PBEsol predicts that EuCu2Ga2 (P4/nmm) has a wavenumber of the lowest-lying optical phonon at the Brillouin zone centre (negative if imaginary) of 45.77 1/cm.
MACE-MPA-0 (machine-learned potential) predicts that Ta3Si5C8 (P3m1) has a wavenumber of the lowest-lying optical phonon at the Brillouin zone centre (negative if imaginary) of 40.76 1/cm.
PET-OMat-S (machine-learned potential) gives Ga2Sb2NP3 (P3m1) a wavenumber of the lowest-lying optical phonon at the Brillouin zone centre (negative if imaginary) of -25.82 1/cm.
PET-OMat-S (machine-learned potential) gives Ca3FeN3 (Cmcm) a wavenumber of the lowest-lying optical phonon at the Brillouin zone centre (negative if imaginary) of 96.96 1/cm.
SevenNet-0+D3(BJ) (machine-learned potential) gives Ba5Bi2OTe (P4/mmm) a wavenumber of the lowest-lying optical phonon at the Brillouin zone centre (negative if imaginary) of -121.3 1/cm.
MACE-MPA-0 (machine-learned potential) predicts that K2NaAg3C6 (C2/m) has a wavenumber of the lowest-lying optical phonon at the Brillouin zone centre (negative if imaginary) of 58.72 1/cm.
PBEsol predicts that YGaPbSi (P4/mmm) has a wavenumber of the lowest-lying optical phonon at the Brillouin zone centre (negative if imaginary) of 38.05 1/cm.
SevenNet-l3i5 (machine-learned potential) gives SrCuO2 (Cmmm) a wavenumber of the lowest-lying optical phonon at the Brillouin zone centre (negative if imaginary) of 92.53 1/cm.